GaBP2 (Cm) by r2SCAN+D3(BJ) (remark: doubtful: it includes the strain energy of another functional's geometry) => mixing enthalpy with respect to P63mc BP and P63mc GaP 245.1 meV per atom